Relaxed structures from a DFT study of InMe3 adsorbed on AlN(10-10), with one OH on each top Al and one H on each top N

They can include metastable forms and reference structures, such as a clean host or a free molecule. Learned potentials proposed many of the starting structures, and made any amorphous part.

A slab (Al48C3H33InN48O12), relaxed in r2SCAN+rVV10 with the first 66 atoms held:
145
Lattice="10.556 0 0 -4.6852 8.7729 0 0 0 34" pbc="T T F"
H 3.759 1.331 5
H 6.495 2.793 5.001
H -1.322 4.256 5
H 1.415 5.717 5.001
H 4.154 7.18 5
H -3.665 8.642 5.001
O 1.744 0.235 5.521
O 4.482 1.697 5.521
O 7.219 3.159 5.521
O -0.599 4.622 5.521
O 2.139 6.083 5.521
O 4.877 7.546 5.521
H 8.129 1.276 6.295
H 0.311 2.738 6.295
H 3.049 4.2 6.295
H 5.787 5.662 6.295
H -2.032 7.125 6.295
H 0.706 8.587 6.295
Al 1.382 0.71 7.15
N 8.305 0.917 7.241
Al 4.12 2.172 7.15
N 0.487 2.38 7.241
Al 6.857 3.634 7.15
N 3.225 3.842 7.241
Al -0.961 5.096 7.15
N 5.963 5.304 7.241
Al 1.777 6.558 7.15
N -1.856 6.766 7.241
Al 4.515 8.021 7.15
N 0.882 8.228 7.241
Al 6.636 0.75 8.088
N 3.014 0.944 8.072
Al -1.182 2.212 8.088
N 5.751 2.406 8.072
Al 1.556 3.675 8.088
N 8.489 3.868 8.072
Al 4.293 5.137 8.088
N 0.671 5.33 8.072
Al -3.525 6.599 8.088
N 3.409 6.792 8.072
Al -0.787 8.061 8.088
N -4.409 8.254 8.072
N 6.924 0.212 9.869
Al 2.738 1.462 9.861
N -0.894 1.675 9.868
Al 5.475 2.924 9.861
N 1.844 3.137 9.868
Al -2.343 4.386 9.861
N 4.582 4.599 9.869
Al 0.395 5.848 9.861
N -3.237 6.061 9.869
Al 3.133 7.31 9.861
N -0.499 7.523 9.869
Al -4.685 8.772 9.861
Al 5.278 0.001 10.768
N 1.645 0.212 10.762
Al 8.015 1.463 10.768
N 4.383 1.675 10.762
Al 0.197 2.925 10.768
N 7.121 3.137 10.762
Al 2.935 4.387 10.768
N -0.697 4.599 10.762
Al 5.673 5.849 10.768
N 2.041 6.061 10.762
Al -2.145 7.311 10.768
N 4.778 7.523 10.762
Al 1.366 0.73 12.553
N 8.296 0.945 12.557
Al 4.107 2.194 12.552
N 0.471 2.404 12.557
Al 6.845 3.657 12.554
N 3.212 3.866 12.552
Al -0.976 5.117 12.553
N 5.954 5.333 12.561
Al 1.764 6.581 12.55
N -1.872 6.79 12.561
Al 4.504 8.043 12.553
N 0.871 8.255 12.553
N 3.014 0.942 13.448
N 0.672 5.329 13.447
N 3.409 6.792 13.449
Al -0.776 8.043 13.448
Al 6.649 0.732 13.453
Al -1.173 2.194 13.465
N 5.754 2.405 13.451
Al 1.566 3.654 13.451
N -2.068 3.871 13.462
Al 4.302 5.117 13.45
Al -3.513 6.578 13.474
N -4.407 8.252 13.46
Al -0.013 0.024 15.24
N 6.927 0.214 15.238
Al 2.726 1.482 15.228
Al 5.466 2.947 15.231
N 1.842 3.134 15.231
Al -2.352 4.402 15.248
N 4.576 4.596 15.228
Al 0.388 5.867 15.226
Al 3.123 7.331 15.229
N -0.494 7.525 15.229
N 9.657 1.676 15.254
N -3.237 6.062 15.285
N 1.661 0.186 16.085
N 4.399 1.649 16.073
N 7.132 3.114 16.09
N -0.676 4.575 16.082
N 2.058 6.033 16.072
N 4.789 7.505 16.082
Al 0.608 8.757 16.144
Al 8.02 1.438 16.179
Al 0.215 2.899 16.169
Al 2.943 4.356 16.159
Al 5.653 5.824 16.17
Al -2.119 7.303 16.165
H 1.465 0.551 17.026
H 4.193 1.993 17.019
H 6.943 3.445 17.044
H -0.847 4.901 17.039
H 1.865 6.367 17.023
H 4.579 7.85 17.028
O 8.143 0.819 17.79
O 0.445 2.328 17.783
O 3.11 3.765 17.78
O 5.699 5.19 17.775
O -1.672 6.885 17.815
O 0.75 8.15 17.767
H -0.816 7.308 18.053
H 1.151 2.731 18.301
H 3.844 4.157 18.27
H 8.695 1.269 18.437
H 1.405 8.537 18.358
H 5.986 5.691 18.546
H -1.589 3.737 18.893
H 6.195 7.915 19.063
H 7.244 3.653 19.33
C 8.221 4.027 19.639
In -2.337 6.196 19.936
C 6.325 7.329 19.98
H 5.411 6.755 20.153
H 0.307 6.697 20.545
H 8.5 3.526 20.568
H -0.609 8.207 20.683
H -4.15 8.048 20.797
C -0.628 7.137 20.896
H -0.671 7.011 21.979

A slab (Al48C3H33InN48O12), relaxed in r2SCAN+rVV10 with the first 66 atoms held:
145
Lattice="10.556 0 0 -4.6852 8.7729 0 0 0 34" pbc="T T F"
H 3.759 1.331 5
H 6.495 2.793 5.001
H -1.322 4.256 5
H 1.415 5.717 5.001
H 4.154 7.18 5
H -3.665 8.642 5.001
O 1.744 0.235 5.521
O 4.482 1.697 5.521
O 7.219 3.159 5.521
O -0.599 4.622 5.521
O 2.139 6.083 5.521
O 4.877 7.546 5.521
H 8.129 1.276 6.295
H 0.311 2.738 6.295
H 3.049 4.2 6.295
H 5.787 5.662 6.295
H -2.032 7.125 6.295
H 0.706 8.587 6.295
Al 1.382 0.71 7.15
N 8.305 0.917 7.241
Al 4.12 2.172 7.15
N 0.487 2.38 7.241
Al 6.857 3.634 7.15
N 3.225 3.842 7.241
Al -0.961 5.096 7.15
N 5.963 5.304 7.241
Al 1.777 6.558 7.15
N -1.856 6.766 7.241
Al 4.515 8.021 7.15
N 0.882 8.228 7.241
Al 6.636 0.75 8.088
N 3.014 0.944 8.072
Al -1.182 2.212 8.088
N 5.751 2.406 8.072
Al 1.556 3.675 8.088
N 8.489 3.868 8.072
Al 4.293 5.137 8.088
N 0.671 5.33 8.072
Al -3.525 6.599 8.088
N 3.409 6.792 8.072
Al -0.787 8.061 8.088
N -4.409 8.254 8.072
N 6.924 0.212 9.869
Al 2.738 1.462 9.861
N -0.894 1.675 9.868
Al 5.475 2.924 9.861
N 1.844 3.137 9.868
Al -2.343 4.386 9.861
N 4.582 4.599 9.869
Al 0.395 5.848 9.861
N -3.237 6.061 9.869
Al 3.133 7.31 9.861
N -0.499 7.523 9.869
Al -4.685 8.772 9.861
Al 5.278 0.001 10.768
N 1.645 0.212 10.762
Al 8.015 1.463 10.768
N 4.383 1.675 10.762
Al 0.197 2.925 10.768
N 7.121 3.137 10.762
Al 2.935 4.387 10.768
N -0.697 4.599 10.762
Al 5.673 5.849 10.768
N 2.041 6.061 10.762
Al -2.145 7.311 10.768
N 4.778 7.523 10.762
Al 1.369 0.732 12.554
N 8.292 0.942 12.552
Al 4.105 2.193 12.553
N 0.478 2.408 12.561
Al 6.844 3.656 12.55
N 3.208 3.866 12.561
Al -0.972 5.118 12.553
N 5.952 5.33 12.554
Al 1.762 6.579 12.553
N -1.865 6.793 12.557
Al 4.502 8.043 12.551
N 0.866 8.252 12.557
N 5.753 2.404 13.448
N -2.066 3.868 13.449
Al 4.305 5.119 13.448
N 3.41 6.791 13.448
Al 6.646 0.729 13.451
N 3.012 0.947 13.462
Al 9.382 2.192 13.45
Al 1.568 3.653 13.474
N 0.673 5.328 13.46
Al -3.511 6.58 13.453
Al -0.778 8.043 13.465
N -4.407 8.253 13.451
Al -0.01 0.022 15.231
N 6.922 0.21 15.231
Al 2.728 1.478 15.248
N 9.657 1.671 15.227
Al 5.469 2.943 15.226
Al -2.353 4.406 15.229
N 4.586 4.601 15.229
Al 0.383 5.872 15.24
N -3.234 6.062 15.238
Al 3.121 7.331 15.228
N 1.843 3.138 15.285
N -0.504 7.525 15.254
N 1.657 0.19 16.09
N 4.404 1.651 16.083
N 7.139 3.108 16.072
N -0.687 4.58 16.082
Al 5.688 5.833 16.144
N 2.056 6.035 16.085
N 4.794 7.497 16.073
Al 8.024 1.432 16.159
Al 0.177 2.9 16.171
Al 2.961 4.378 16.165
Al -2.141 7.287 16.179
Al 0.61 8.747 16.169
H 1.467 0.521 17.044
H 4.232 1.977 17.04
H 6.945 3.443 17.023
H -0.897 4.926 17.028
H 1.86 6.399 17.026
H 4.588 7.842 17.019
O 8.191 0.841 17.78
O 0.225 2.264 17.774
O 3.407 3.961 17.814
O 5.83 5.225 17.767
O -2.018 6.669 17.79
O 0.841 8.176 17.783
H 4.263 4.384 18.053
H 8.925 1.233 18.27
H 1.548 8.579 18.3
H 6.483 5.612 18.36
H -1.466 7.12 18.437
H 0.512 2.766 18.546
H 3.501 0.811 18.896
H 0.718 4.993 19.075
H 1.776 0.725 19.331
C 2.753 1.102 19.64
In 2.744 3.271 19.936
C 0.848 4.399 19.986
H -0.065 3.822 20.153
H 5.389 3.787 20.532
H 3.03 0.604 20.572
H 4.463 5.29 20.686
H 0.926 5.111 20.811
C 4.453 4.218 20.892
H 4.418 4.083 21.974

A slab (Al48C3H33InN48O12), relaxed in r2SCAN+rVV10 with the first 66 atoms held:
145
Lattice="10.556 0 0 -4.6852 8.7729 0 0 0 34" pbc="T T F"
H 3.759 1.331 5
H 6.495 2.793 5.001
H -1.322 4.256 5
H 1.415 5.717 5.001
H 4.154 7.18 5
H -3.665 8.642 5.001
O 1.744 0.235 5.521
O 4.482 1.697 5.521
O 7.219 3.159 5.521
O -0.599 4.622 5.521
O 2.139 6.083 5.521
O 4.877 7.546 5.521
H 8.129 1.276 6.295
H 0.311 2.738 6.295
H 3.049 4.2 6.295
H 5.787 5.662 6.295
H -2.032 7.125 6.295
H 0.706 8.587 6.295
Al 1.382 0.71 7.15
N 8.305 0.917 7.241
Al 4.12 2.172 7.15
N 0.487 2.38 7.241
Al 6.857 3.634 7.15
N 3.225 3.842 7.241
Al -0.961 5.096 7.15
N 5.963 5.304 7.241
Al 1.777 6.558 7.15
N -1.856 6.766 7.241
Al 4.515 8.021 7.15
N 0.882 8.228 7.241
Al 6.636 0.75 8.088
N 3.014 0.944 8.072
Al -1.182 2.212 8.088
N 5.751 2.406 8.072
Al 1.556 3.675 8.088
N 8.489 3.868 8.072
Al 4.293 5.137 8.088
N 0.671 5.33 8.072
Al -3.525 6.599 8.088
N 3.409 6.792 8.072
Al -0.787 8.061 8.088
N -4.409 8.254 8.072
N 6.924 0.212 9.869
Al 2.738 1.462 9.861
N -0.894 1.675 9.868
Al 5.475 2.924 9.861
N 1.844 3.137 9.868
Al -2.343 4.386 9.861
N 4.582 4.599 9.869
Al 0.395 5.848 9.861
N -3.237 6.061 9.869
Al 3.133 7.31 9.861
N -0.499 7.523 9.869
Al -4.685 8.772 9.861
Al 5.278 0.001 10.768
N 1.645 0.212 10.762
Al 8.015 1.463 10.768
N 4.383 1.675 10.762
Al 0.197 2.925 10.768
N 7.121 3.137 10.762
Al 2.935 4.387 10.768
N -0.697 4.599 10.762
Al 5.673 5.849 10.768
N 2.041 6.061 10.762
Al -2.145 7.311 10.768
N 4.778 7.523 10.762
Al 1.369 0.732 12.554
N 8.292 0.943 12.552
Al 4.105 2.193 12.553
N 0.478 2.408 12.561
Al 6.845 3.656 12.551
N 3.208 3.866 12.561
Al -0.973 5.118 12.553
N 5.952 5.33 12.553
Al 1.761 6.579 12.553
N -1.865 6.793 12.557
Al 4.502 8.043 12.55
N 0.866 8.252 12.557
N 5.752 2.405 13.448
Al 4.305 5.119 13.448
N 3.41 6.792 13.447
N -4.408 8.252 13.449
Al 6.646 0.73 13.451
N 3.013 0.947 13.461
Al 9.382 2.193 13.452
Al 1.567 3.654 13.474
N -2.066 3.869 13.451
N 0.672 5.328 13.46
Al -3.511 6.58 13.454
Al -0.778 8.042 13.464
Al -0.01 0.022 15.229
N 6.92 0.211 15.232
Al 2.728 1.479 15.245
N 9.656 1.672 15.229
Al 5.469 2.944 15.225
Al -2.35 4.406 15.234
N 4.587 4.601 15.228
Al 0.381 5.869 15.241
N -3.233 6.061 15.239
Al 3.122 7.334 15.226
N 1.845 3.14 15.284
N -0.504 7.523 15.254
N 1.658 0.187 16.082
N 4.401 1.655 16.084
N 7.138 3.108 16.073
N -0.682 4.572 16.09
Al 5.689 5.832 16.145
N 2.055 6.041 16.076
N 4.795 7.497 16.073
Al 8.023 1.432 16.16
Al 0.185 2.892 16.176
Al 2.96 4.386 16.16
Al -2.141 7.288 16.178
Al 0.607 8.75 16.167
H 1.447 0.522 17.03
H 4.233 1.975 17.043
H 6.944 3.445 17.023
H -0.883 4.918 17.037
H 1.867 6.393 17.023
H 4.589 7.843 17.019
O 8.184 0.841 17.781
O 0.254 2.197 17.757
O 3.382 3.998 17.821
O 5.833 5.217 17.766
O -2.026 6.684 17.792
O 0.812 8.196 17.79
H 4.259 4.379 18.051
H 8.921 1.219 18.276
H 1.52 8.588 18.313
H 6.474 5.614 18.365
H -1.366 7.022 18.405
H 0.678 2.57 18.534
H 0.704 5.817 18.831
H 2.823 1.316 19.232
H -0.271 4.393 19.262
C 0.563 5.026 19.572
In 2.443 3.954 19.958
C 2.394 1.767 20.131
H 1.397 1.347 20.278
H 4.178 6.05 20.362
H 0.264 5.523 20.499
H 5.024 4.536 20.728
C 4.081 5.073 20.841
H 3.012 1.458 20.976
H 3.913 5.237 21.907

A slab (Al48C3H33InN48O12), relaxed in r2SCAN+rVV10 with the first 66 atoms held:
145
Lattice="10.556 0 0 -4.6852 8.7729 0 0 0 34" pbc="T T F"
H 3.759 1.331 5
H 6.495 2.793 5.001
H -1.322 4.256 5
H 1.415 5.717 5.001
H 4.154 7.18 5
H -3.665 8.642 5.001
O 1.744 0.235 5.521
O 4.482 1.697 5.521
O 7.219 3.159 5.521
O -0.599 4.622 5.521
O 2.139 6.083 5.521
O 4.877 7.546 5.521
H 8.129 1.276 6.295
H 0.311 2.738 6.295
H 3.049 4.2 6.295
H 5.787 5.662 6.295
H -2.032 7.125 6.295
H 0.706 8.587 6.295
Al 1.382 0.71 7.15
N 8.305 0.917 7.241
Al 4.12 2.172 7.15
N 0.487 2.38 7.241
Al 6.857 3.634 7.15
N 3.225 3.842 7.241
Al -0.961 5.096 7.15
N 5.963 5.304 7.241
Al 1.777 6.558 7.15
N -1.856 6.766 7.241
Al 4.515 8.021 7.15
N 0.882 8.228 7.241
Al 6.636 0.75 8.088
N 3.014 0.944 8.072
Al -1.182 2.212 8.088
N 5.751 2.406 8.072
Al 1.556 3.675 8.088
N 8.489 3.868 8.072
Al 4.293 5.137 8.088
N 0.671 5.33 8.072
Al -3.525 6.599 8.088
N 3.409 6.792 8.072
Al -0.787 8.061 8.088
N -4.409 8.254 8.072
N 6.924 0.212 9.869
Al 2.738 1.462 9.861
N -0.894 1.675 9.868
Al 5.475 2.924 9.861
N 1.844 3.137 9.868
Al -2.343 4.386 9.861
N 4.582 4.599 9.869
Al 0.395 5.848 9.861
N -3.237 6.061 9.869
Al 3.133 7.31 9.861
N -0.499 7.523 9.869
Al -4.685 8.772 9.861
Al 5.278 0.001 10.768
N 1.645 0.212 10.762
Al 8.015 1.463 10.768
N 4.383 1.675 10.762
Al 0.197 2.925 10.768
N 7.121 3.137 10.762
Al 2.935 4.387 10.768
N -0.697 4.599 10.762
Al 5.673 5.849 10.768
N 2.041 6.061 10.762
Al -2.145 7.311 10.768
N 4.778 7.523 10.762
Al 1.366 0.73 12.553
N 8.296 0.945 12.557
Al 4.107 2.194 12.552
N 0.471 2.404 12.557
Al 6.845 3.657 12.554
N 3.212 3.867 12.552
Al -0.976 5.117 12.553
N 5.954 5.333 12.561
Al 1.764 6.581 12.55
N -1.872 6.79 12.561
Al 4.503 8.043 12.553
N 0.871 8.255 12.553
N 3.014 0.942 13.448
N 0.672 5.329 13.448
N 3.409 6.792 13.449
Al -0.776 8.043 13.448
Al 6.649 0.732 13.453
Al -1.173 2.194 13.465
N 5.754 2.405 13.451
Al 1.566 3.654 13.451
N -2.068 3.871 13.462
Al 4.302 5.117 13.45
Al -3.513 6.578 13.474
N -4.408 8.252 13.46
Al -0.013 0.024 15.24
N 6.927 0.214 15.238
Al 2.726 1.482 15.228
Al 5.466 2.947 15.231
N 1.842 3.134 15.231
Al -2.352 4.402 15.248
N 4.576 4.596 15.228
Al 0.388 5.867 15.226
Al 3.123 7.331 15.229
N -0.494 7.525 15.229
N 9.657 1.677 15.254
N -3.237 6.062 15.285
N 1.661 0.186 16.085
N 4.399 1.649 16.073
N 7.132 3.114 16.09
N -0.677 4.575 16.083
N 2.058 6.033 16.072
N 4.789 7.505 16.082
Al 0.607 8.757 16.144
Al 8.02 1.439 16.179
Al 0.215 2.899 16.169
Al 2.943 4.356 16.159
Al 5.653 5.824 16.171
Al -2.119 7.303 16.166
H 1.465 0.551 17.026
H 4.193 1.993 17.019
H 6.942 3.446 17.044
H -0.848 4.901 17.04
H 1.865 6.368 17.023
H 4.579 7.85 17.028
O 8.143 0.82 17.79
O 0.447 2.328 17.783
O 3.11 3.765 17.78
O 5.7 5.189 17.774
O -1.674 6.886 17.815
O 0.749 8.15 17.767
H -0.818 7.308 18.054
H 1.154 2.731 18.3
H 3.844 4.157 18.27
H 8.694 1.272 18.437
H 1.403 8.537 18.359
H 5.987 5.69 18.546
H -1.572 3.739 18.903
H 6.189 7.916 19.08
H 7.258 3.651 19.331
C 8.232 4.029 19.644
In -2.336 6.198 19.939
C 6.321 7.321 19.991
H 5.409 6.742 20.158
H 8.507 3.531 20.576
H 0.306 6.715 20.55
H -0.618 8.222 20.676
H -4.157 8.032 20.816
C -0.633 7.152 20.895
H -0.678 7.034 21.979

The free adsorbate (C3H9In), relaxed in r2SCAN+rVV10:
13
C3H9In
In -0.011 0.001 -0.001
C 1.791 0.958 0.735
H 1.849 1.994 0.402
H 2.687 0.428 0.413
H 1.775 0.962 1.827
C -1.85 1.136 -0.177
H -1.948 1.504 -1.2
H -1.856 1.996 0.492
H -2.719 0.511 0.035
C 0.05 -2.094 -0.559
H 0.754 -2.238 -1.381
H 0.404 -2.694 0.281
H -0.927 -2.464 -0.867
